First-principles data

amorphous SiO2 surface carrying 4.1 × 10¹⁴ OH/cm², band of the Mo-Cl stretch of Cl bonded to Mo (mixed with the skeletal bend at Mo bonded to three Cl and two O; one mode per cell) at the reacting site after the step O-H* + O-MoCl4* → (O)2MoCl3* + HCl (earlier: MoCl5 binds at O-H and loses Cl as HCl), 1.5 nm² per periodic cell | PBEsol (remark: one small patch, and a learned potential made the glass; the product may have lower forms) | mean bond distance of the stretching bonds: 2.282 angstrom
otherwise H-covered Si(110), band of the Si-H stretch of SiH bonded to Ge and two Si (one mode per cell) at the reacting site before the step Si2H6(g) → Si2H5* + H* (at two bonded surface atoms (bare Ge and bare Ge)), 1.3 nm² cell | r2SCAN+rVV10 | mean bond distance of the stretching bonds: 1.497 angstrom | Cartesian spring constant between the bonded atoms along the internuclear axis: 15.6 eV/Å²